Ca2PH (P4/nmm) was studied in HSE06 hybrid DFT, where its elastic constant C33 equals 156.3 GPa, its elastic constant C44 equals 32.10 GPa, its VRH Poisson's ratio equals 0.215, its longitudinal wave velocity of the polycrystalline aggregate equals 6.554 km/s, its v_t (polycrystal) equals 3.949 km/s and its θ_D^el equals 487.2 K.

CaMg2AsSb (P3m1) was studied in DFT (PBEsol), where its elastic constant C33 equals 77.36 GPa, its elastic constant C44 equals 35.53 GPa, its VRH Poisson's ratio equals 0.228, its longitudinal wave velocity of the polycrystalline aggregate equals 4.882 km/s, its v_t (polycrystal) equals 2.898 km/s and its θ_D^el equals 325.2 K.

Within r2SCAN meta-GGA, Y6Al3O2 (#139) (at the lattice parameters of Y6In3O2) is found to have an elastic constant C33 of 83.69 GPa, an elastic constant C44 of 26.41 GPa, a VRH Poisson's ratio of 0.261, a longitudinal wave velocity of the polycrystalline aggregate of 4.996 km/s, a v_t (polycrystal) of 2.840 km/s and a θ_D^el of 323.1 K.

Within DFT (PBEsol), CdAl2O4 (#111) (at the lattice parameters of CdGa2O4) is found to have an elastic constant C33 of 141.7 GPa, an elastic constant C44 of 39.66 GPa, a VRH Poisson's ratio of 0.289, a longitudinal wave velocity of the polycrystalline aggregate of 6.017 km/s, a v_t (polycrystal) of 3.280 km/s and a θ_D^el of 451.1 K.

Within DFT (PBEsol), CaTa2O6 (#123) is found to have an elastic constant C33 of 472.1 GPa, an elastic constant C44 of 53.55 GPa, a VRH Poisson's ratio of 0.303, a longitudinal wave velocity of the polycrystalline aggregate of 7.051 km/s, a v_t (polycrystal) of 3.746 km/s and a θ_D^el of 524.3 K.

Within HSE06 hybrid DFT, In3NiAl3Ge2 (P-62m) is found to have an elastic constant C33 of 129.0 GPa, an elastic constant C44 of 38.01 GPa, a VRH Poisson's ratio of 0.316, a longitudinal wave velocity of the polycrystalline aggregate of 4.339 km/s, a v_t (polycrystal) of 2.250 km/s and a θ_D^el of 282.2 K.

Nb2TiSiC4 (P3m1) was studied in DFT (PBEsol), where its elastic constant C33 equals 187.2 GPa, its elastic constant C44 equals 58.88 GPa, its VRH Poisson's ratio equals 0.381, its longitudinal wave velocity of the polycrystalline aggregate equals 7.073 km/s, its v_t (polycrystal) equals 3.106 km/s and its θ_D^el equals 447.6 K.

MgGa2 (#139) was studied in r2SCAN meta-GGA, where its elastic constant C33 equals 110.6 GPa, its elastic constant C44 equals 1.03 GPa and its VRH Poisson's ratio equals 0.443.

Ti4AlN4 (I4/m) was studied in DFT (PBEsol), where its elastic constant C33 equals 541.9 GPa, its elastic constant C44 equals 131.5 GPa, its VRH Poisson's ratio equals 0.258, its longitudinal wave velocity of the polycrystalline aggregate equals 9.129 km/s, its v_t (polycrystal) equals 5.211 km/s and its θ_D^el equals 797.4 K.

Ta4InC2As (P-6m2) was studied in r2SCAN meta-GGA, where its elastic constant C33 equals 319.6 GPa, its elastic constant C44 equals 144.0 GPa, its VRH Poisson's ratio equals 0.265, its longitudinal wave velocity of the polycrystalline aggregate equals 5.134 km/s, its v_t (polycrystal) equals 2.904 km/s and its θ_D^el equals 390.7 K.

NiAu5Ag2 (#139) was studied in DFT (PBEsol), where its elastic constant C33 equals 192.9 GPa, its elastic constant C44 equals 50.86 GPa, its VRH Poisson's ratio equals 0.402, its longitudinal wave velocity of the polycrystalline aggregate equals 3.584 km/s, its v_t (polycrystal) equals 1.450 km/s and its θ_D^el equals 193.7 K.

Nb3WMo4 (#123) was studied in DFT (PBEsol), where its elastic constant C33 equals 428.1 GPa, its elastic constant C44 equals 75.09 GPa, its VRH Poisson's ratio equals 0.325, its longitudinal wave velocity of the polycrystalline aggregate equals 5.895 km/s, its v_t (polycrystal) equals 3.004 km/s and its θ_D^el equals 397.0 K.

Within r2SCAN meta-GGA, Ni3Tl2SeS (#160) is found to have an elastic constant C33 of 88.71 GPa, an elastic constant C44 of 30.58 GPa, a VRH Poisson's ratio of 0.333, a longitudinal wave velocity of the polycrystalline aggregate of 3.187 km/s, a v_t (polycrystal) of 1.595 km/s and a θ_D^el of 203.9 K.

Within HSE06 hybrid DFT, K2MgCoH6 (#164) is found to have an elastic constant C33 of 110.8 GPa, an elastic constant C44 of 10.79 GPa, a VRH Poisson's ratio of 0.209, a longitudinal wave velocity of the polycrystalline aggregate of 4.619 km/s, a v_t (polycrystal) of 2.801 km/s and a θ_D^el of 380.0 K.

CsNa2BiSe4 (#121) was studied in vdW-DF-cx, where its elastic constant C33 equals 22.24 GPa, its elastic constant C44 equals 2.66 GPa, its VRH Poisson's ratio equals 0.362, its longitudinal wave velocity of the polycrystalline aggregate equals 2.540 km/s, its v_t (polycrystal) equals 1.182 km/s and its θ_D^el equals 122.6 K.

Ni2PtAl3 (P3m1) was studied in r2SCAN meta-GGA, where its elastic constant C33 equals 341.9 GPa, its elastic constant C44 equals 63.51 GPa, its VRH Poisson's ratio equals 0.313, its longitudinal wave velocity of the polycrystalline aggregate equals 5.527 km/s, its v_t (polycrystal) equals 2.882 km/s and its θ_D^el equals 404.2 K.